Calculated properties

With HSE06 ΔSCF on r2SCAN geometries, we obtain for a Ga atom (with a share of the trapped electrons; neighbours O at 1.88, 1.89 and 1.97 Å; nearest metal Zn at 2.33 Å; 3.94 Å from the defect) at interstitial H (charge -1; as a hydroxyl; nearest metals Zn at 2.4 Å, Ga at 2.5 Å, Zn at 2.6 Å, Ga at 2.6 Å and In at 3.1 Å) in amorphous phase of In-Ga-Zn-O with 1:4:1 cation stoichiometry (remark: not checked against measurements; a learned potential made the glass; metals trap two of the electrons, and in HSE06 such forms are almost never as stable as charge +1; includes a lasting rearrangement of the glass; without the cell's charged background, about 0.2 eV higher per unit of positive charge) a Ga 2p core-level binding energy shift relative to the Ga average in the defect-free film of -0.83 eV. Calculations on a complex of gallium replacing aluminum and an aluminum-site vacancy (GaAl–VAl) in AlN (charge -3, atom: Ga with 4 N at 1.85 to 2.00 Å, part of the defect) with PBEsol ΔSCF on r2SCAN geometries (remark: such values missed their lab check, which had only other elements) yield a Ga 2p XPS chemical shift vs. Ga on the Al site (q = 0) of -1.64 eV. With HSE06 ΔSCF on r2SCAN geometries, we obtain for a Ga atom (with a share of the trapped electrons; neighbours O at 1.86, 1.97 and 1.98 Å; nearest metal Ga at 2.51 Å; 1.26 Å from the defect) at an O vacancy (charge 0; the missing O was bonded to 3 Ga; nearest metals Ga at 1.3 Å, Ga at 1.4 Å, Ga at 3.0 Å, Ga at 3.2 Å and Ga at 3.5 Å) in amorphous oxide of Ga and Zn in the atomic ratio 5:1 (remark: not checked against measurements; a learned potential made the glass; includes a lasting rearrangement of the glass) a Ga 2p core-level binding energy shift relative to the Ga average in the defect-free film of -0.19 eV. Calculations on a Ga atom (neighbours O at 1.81, 1.82 and 1.85 Å; H at 1.65 Å; nearest metal Zn at 3.07 Å; 1.65 Å from the defect) at an O vacancy holding one H (charge +1; as H on metal; the missing O was bonded to 1 In, 1 Ga and 1 Zn; nearest metals Ga at 1.7 Å, Zn at 1.8 Å, In at 2.3 Å, Zn at 3.4 Å and In at 3.5 Å) in amorphous phase of In-Ga-Zn-O with 5:1:3 cation stoichiometry with r2SCAN ΔSCF (remark: not checked against measurements; a learned potential made the glass; without the cell's charged background, about 0.2 eV higher per unit of positive charge) yield a Ga 2p core-level binding energy shift relative to the Ga average in the defect-free film of 0.25 eV. With HSE06 ΔSCF, we obtain for a Ga atom (bonded to 3 O at 1.85 to 1.94 Å and 2 Zn at 2.74 to 2.79 Å; 1.6 Å from the defect's centre; 2.8 Å into the amorphous InGaZnO4 from the interface) at an O vacancy (charge 0; 2.2 Å into the amorphous InGaZnO4 from the interface) in a stack of amorphous SiO₂ film on amorphous InGaZnO₄ (remark: atoms' shifts narrowly missed their lab check; one small model of the interface) a Ga 2p binding energy shift with respect to the same atom without the defect of 0.02 eV. With HSE06 ΔSCF, we obtain for a Ga atom (bonded to 3 N at 1.93 to 1.97 Å; 1.9 Å from the defect's centre; 1.7 Å into the GaN from the interface at the N face (000-1) of GaN) at an N vacancy (charge +1; 0.9 Å into the GaN from the interface at the N face (000-1) of GaN) in a stack of Al₂O₃/GaN(0001) stack (remark: atoms' shifts narrowly missed their lab check; one small model of the interface; the glass has partly ordered) a Ga 2p core-level shift (CLS) from the mean binding energy inside the GaN in the absence of the defect of 0.52 eV. With PBEsol ΔSCF on HSE06 geometries, we obtain for a Ga atom (bonded to 3 N at 1.99 to 2.02 Å; 0.0 Å from the defect's centre; 0.6 Å into the GaN from the interface) at a Ga dangling bond (backed by three N) (charge 0; spin moment 1 μB; 0.6 Å into the GaN from the interface) in a stack of SiO2 on GaN(1-100) (remark: atoms' shifts narrowly missed their lab check; one small model of the interface; the mean of any spin-split line) a Ga 2p core-level shift (CLS) from the mean binding energy inside the GaN in the absence of the defect of -0.23 eV. With r2SCAN ΔSCF, we obtain for a Ga atom (neighbours O at 1.83, 1.85 and 1.87 Å; H at 1.61 Å; nearest metal Zn at 2.97 Å; 1.61 Å from the defect) at an O vacancy holding one H (charge -1; as H on metal; the missing O was bonded to 1 In, 1 Ga and 2 Zn; nearest metals Ga at 1.9 Å, Zn at 2.1 Å, In at 2.4 Å, Zn at 2.6 Å and In at 3.3 Å) in amorphous phase of In-Ga-Zn-O with 1:1:4 cation stoichiometry (remark: not checked against measurements; a learned potential made the glass; it may ionize in a larger cell; metals trap two of the electrons, and in HSE06 such forms are almost never as stable as charge +1; without the cell's charged background, about 0.2 eV higher per unit of positive charge) a Ga 2p core-level binding energy shift relative to the Ga average in the defect-free film of 0.20 eV. With HSE06 ΔSCF, we obtain for a Ga atom (bonded to 3 N at 1.88 to 1.89 Å and 1 F at 2.19 Å; bonded to the added F; 0.9 Å into the GaN from the interface at the Ga face (0001) of GaN) at an N vacancy with added F (charge +2; 1.6 Å into the GaN from the interface at the Ga face (0001) of GaN) in a stack of pseudomorphic Al₀.₂₅Ga₀.₇₅N layer on a GaN(0001) substrate (remark: atoms' shifts narrowly missed their lab check; one small model of the interface; the alloy is an ordered stand-in) a Ga 2p binding energy shift with respect to the same atom without the defect of 1.60 eV. Calculations on a Ga atom (neighbours O at 1.82, 1.85, 1.88 and 1.89 Å; nearest metal Ga at 2.79 Å) in amorphous phase of In-Ga-Zn-O with 2:3:1 cation stoichiometry (non-defective cell, melt-quench realization 7) with HSE06 ΔSCF on r2SCAN geometries (remark: not checked against measurements; a learned potential made the glass) yield a Ga 2p core-level binding energy shift relative to the Ga average in the defect-free film of -0.47 eV. With HSE06 ΔSCF on r2SCAN geometries, we obtain for a Ga atom (with a share of the trapped electrons; neighbours O at 1.88, 1.88 and 1.95 Å; nearest metal Ga at 2.50 Å; 1.79 Å from the defect) at an O vacancy with one H 2.3 Å away (charge -1; as H on metal; the missing O was bonded to 2 Ga and 1 Zn; the metals nearest to the vacant site are Ga at 1.6 Å, Ga at 1.8 Å, Zn at 2.5 Å, Zn at 2.9 Å and Zn at 3.3 Å) in amorphous oxide of Ga and Zn in the atomic ratio 1:5 (remark: not checked against measurements; a learned potential made the glass; metals trap two of the electrons, and in HSE06 such forms are almost never as stable as charge +1; without the cell's charged background, about 0.2 eV higher per unit of positive charge) a Ga 2p core-level binding energy shift relative to the Ga average in the defect-free film of -0.42 eV. With HSE06 ΔSCF, we obtain for a Ga atom (bonded to 4 O at 1.80 to 1.90 Å; 2.4 Å from the defect's centre; 6.8 Å into the amorphous InGaZnO4 from the interface) at an O vacancy with added 2 H (charge +4; 5.5 Å into the amorphous InGaZnO4 from the interface) in a stack of amorphous HfO2 on amorphous InGaZnO4 (remark: atoms' shifts narrowly missed their lab check; one small model of the interface; includes a wider rearrangement of the stack; atoms move off their sites; the passivant doesn't stay bonded at the defect) a Ga 2p chemical shift from the average binding energy in the bulk-like region of the amorphous InGaZnO₄ in the absence of the defect of 0.89 eV. With LAK ΔSCF on r2SCAN geometries, we obtain for a Ga atom (neighbours O at 1.90, 1.94, 1.96, 1.96 and 1.98 Å; nearest metal Ga at 2.88 Å; 2.7 Å from the defect) at an O vacancy (charge +2; the missing O was bonded to 4 Ga; nearest metals Ga at 2.0 Å, Ga at 2.1 Å, Ga at 2.5 Å, Ga at 2.7 Å and Ga at 3.1 Å) in am-Ga₂O₃ (remark: not checked against measurements; a learned potential made the glass; without the cell's charged background, about 0.2 eV higher per unit of positive charge) a Ga 2p core-level binding energy shift relative to the Ga average in the defect-free film of 0.20 eV. With r2SCAN ΔSCF, we obtain for a Ga atom (neighbours O at 1.91, 1.97, 2.04, 2.09 and 2.34 Å; H at 1.65 Å; nearest metal Ga at 3.04 Å; 1.65 Å from the defect) at interstitial H (charge -1; as H on metal; nearest metals Ga at 1.7 Å, Ga at 1.9 Å, In at 3.3 Å, Ga at 3.4 Å and Ga at 3.4 Å) in amorphous oxide of In and Ga in the atomic ratio 1:2 (remark: not checked against measurements; a learned potential made the glass; usually not the lowest form at this charge; without the cell's charged background, about 0.2 eV higher per unit of positive charge) a Ga 2p core-level binding energy shift relative to the Ga average in the defect-free film of -0.33 eV. With HSE06 ΔSCF on r2SCAN geometries, we obtain for a Ga atom (neighbours O at 1.83, 1.88 and 1.90 Å; H at 1.56 Å; nearest metal Zn at 3.03 Å; 1.56 Å from the defect) at interstitial H (charge -1; as H on metal; nearest metals Ga at 1.6 Å, Zn at 2.1 Å, Ga at 2.9 Å, Zn at 3.0 Å and Zn at 3.3 Å) in amorphous oxide of Ga and Zn in the atomic ratio 1:1 (remark: not checked against measurements; a learned potential made the glass; usually not the lowest form at this charge; without the cell's charged background, about 0.2 eV higher per unit of positive charge) a Ga 2p core-level binding energy shift relative to the Ga average in the defect-free film of -0.33 eV. With LAK ΔSCF on r2SCAN geometries, we obtain for a Ga atom (neighbours O at 1.84, 1.92, 2.00 and 2.02 Å; H at 1.75 Å; nearest metal In at 3.04 Å; 1.75 Å from the defect) at an O vacancy holding one H (charge +1; as H on metal; the missing O was bonded to 2 In and 1 Ga; nearest metals Ga at 1.8 Å, In at 2.2 Å, In at 2.3 Å, In at 3.6 Å and Ga at 3.7 Å) in amorphous phase of In-Ga-Zn-O with 3:2:1 cation stoichiometry (remark: not checked against measurements; a learned potential made the glass; without the cell's charged background, about 0.2 eV higher per unit of positive charge) a Ga 2p core-level binding energy shift relative to the Ga average in the defect-free film of -0.05 eV. Calculations on C on O's site next to Ga on Hf's site in HfZrO4 [Pc] (polar orthorhombic phase, Hf and Zr in alternate (001) planes, charge -3, on the O site with 2 Hf at 2.12 to 2.24 Å and 2 Zr at 2.15 to 2.26 Å, atom: Ga with 1 C at 1.94 Å and 4 O at 1.94 to 2.44 Å, part of the defect) with r2SCAN ΔSCF (remark: such values missed their lab check, which had only other elements) yield a Ga 2p XPS chemical shift vs. Ga on the Hf site (q = -1) of -1.05 eV, an initial-state contribution to the Ga 2p core-level shift relative to substitutional Ga on the Hf site in charge state -1 of -0.69 eV and a final-state relaxation contribution to the Ga 2p BE shift (reference: Ga on the Hf sublattice at charge -1) of -0.36 eV. With HSE06 ΔSCF on r2SCAN geometries, we obtain for gold replacing gallium (AuGa) in GaP (charge -2, atom: Ga with 4 P at 2.31 to 2.38 Å, 3.8 Å from the defect) (remark: such values missed their lab check, which had only other elements; one k-point can split like atoms by about 0.3 eV) a Ga 2p core-level shift relative to the perfect crystal of -0.71 eV. Calculations on a Ga atom (neighbours O at 1.84, 1.86, 1.97 and 2.06 Å; H at 1.66 Å; nearest metal In at 3.20 Å; 1.66 Å from the defect) at an O vacancy with one H 3.9 Å away (charge -1; as H on metal; the missing O was bonded to 1 In, 2 Ga and 1 Zn; the metals nearest to the vacant site are Ga at 1.8 Å, In at 2.0 Å, In at 2.2 Å, Zn at 2.5 Å and In at 3.2 Å) in amorphous In-Ga-Zn oxide (In:Ga:Zn = 1:2:1) with r2SCAN ΔSCF (remark: not checked against measurements; a learned potential made the glass; the structure isn't a minimum in HSE06; metals trap two of the electrons, and in HSE06 such forms are almost never as stable as charge +1; without the cell's charged background, about 0.2 eV higher per unit of positive charge) yield a Ga 2p core-level binding energy shift relative to the Ga average in the defect-free film of -0.37 eV. With HSE06 ΔSCF, we obtain for a Ga atom (bonded to 3 O at 1.83 to 1.88 Å and 1 N at 1.87 Å; bonded to the added N; 1.0 Å into the amorphous In3GaZn2O8 from the interface) at N on O's site with added H (charge 0; 0.9 Å into the amorphous In3GaZn2O8 from the interface) in a stack of amorphous HfO₂ film on amorphous In₃GaZn₂O₈ (remark: atoms' shifts narrowly missed their lab check; one small model of the interface) a Ga 2p chemical shift from the average binding energy in the bulk-like region of the amorphous In₃GaZn₂O₈ in the absence of the defect of -0.16 eV. With HSE06 ΔSCF on r2SCAN geometries, we obtain for a Ga atom (with a share of the trapped electrons; neighbours O at 1.88, 1.92 and 1.97 Å; nearest metal In at 2.64 Å; 1.49 Å from the defect) at an O vacancy (charge 0; the missing O was bonded to 1 In and 2 Ga; nearest metals In at 1.4 Å, Ga at 1.5 Å, Ga at 2.5 Å, In at 3.4 Å and Ga at 3.6 Å) in amorphous oxide of In and Ga in the atomic ratio 1:5 (remark: not checked against measurements; a learned potential made the glass) a Ga 2p core-level binding energy shift relative to the Ga average in the defect-free film of 0.03 eV. Calculations on a complex of boron replacing gallium and an arsenic-site vacancy (BGa–VAs) in GaAs (charge +3, atom: Ga with 3 As at 2.39 Å, 3.0 Å from the defect) with r2SCAN ΔSCF (remark: such values missed their lab check, which had only other elements; one k-point can split like atoms by about 0.3 eV; less sure, as charge may have moved towards the hole) yield a Ga 2p core-level shift relative to the perfect crystal of 1.15 eV and a final-state relaxation contribution to the Ga 2p BE shift from the perfect-lattice value of -0.04 eV.